Simulation summary

* otherwise H-covered Si(001)-2×1, band of the Ge-H stretch of GeH2 bonded to two Si (the higher in wavenumber of 2 such; one mode per cell) at the reacting site before the step Cl* + H* → HCl(g) (with one atom from each of two neighbouring top atoms that aren't dimerised (GeH-Cl and GeH-H); each site atom also has an outer H), 2.4 nm² cell: rev-vdW-DF2 wave number (harmonic) 2072 cm-1
* clean Rh(111), As atom (bonded to 3 Rh of the surface) of reacted AsH3 (split into As (on Rh) and 3 × H (on Rh)), coverage 1.01 per nm²: r2SCAN on r2SCAN+rVV10 geometries (remark: other products may be lower) ground-state Bader charge of As 0.26 e, QTAIM charge of As in the presence of the core hole, including the hole's charge -0.07 e, adsorbate Bader electron gain in the core-hole state (overstates charge transfer) 1.33
* adatom of calcium on the Ca-terminated (010) facet of CaSi in the CrB structure, ideal cut, lowest-energy termination: r2SCAN (remark: not checked against measurements; uses lower magnetic states in which it wasn't relaxed) hop-rate prefactor along [001] (Vineyard, harmonic approximation) 3.7 THz, absolute value of the imaginary vibrational frequency at the transition state, along [001] 1.6 THz
* gas-phase reaction B(OEt)3 + HF → BF(OEt)2 + EtOH: r2SCAN-D4//PBE0-D3(BJ) (remark: not checked against measurements) ΔrH(298 K) -14.6 kJ mol⁻¹
* clean W(110), tetrakis(dimethylamido)hafnium adsorbed on a full inhibitor layer of benzenethiol (bound by PhSH → C6H5* + S* + ½ H2; 2.0 per nm²), 1.48 nm² cell: rev-vdW-DF2//r2SCAN+rVV10 (remark: not checked against measurements) molecular E_ads, negative for exothermic adsorption -0.86 eV
* Sr-doped m-HfO₂ (P21/c), 6.25 cat% Sr, with 3.12% compensating O vacancies, stress-free, one quasi-random Hf30Sr2O62 cell: r2SCAN+rVV10 (remark: not checked against measurements) Hill average of the bulk modulus, KH 176 GPa, Hill average of the shear modulus, μH 90 GPa
* beta-Si3N4 [P63/m], Se on N's site, on the N site with 3 Si neighbours at a mean 1.73 Å, net spin 0 μB at charge +1 and 1 μB at charge 0, in a metastable form at charge +1: r2SCAN (remark: one charge is never the lowest (negative U); this method missed its lab check) (1+/0) charge transition level above the VBM 3.21 eV, donor ionization energy (1+/0) 1.78 eV
* protolytic elimination of CH₄ from Al(CH₃)₂Cl + CH₃OH to form Al(CH₃O)(CH₃)Cl in the gas phase: r2SCAN-D4//ωB97X-D3(BJ) (remark: the same calculation in ωB97M-V missed its lab check on activation energies) enthalpic barrier at 298 K from infinitely separated reactants along the singlet reaction path -41.4 kJ mol⁻¹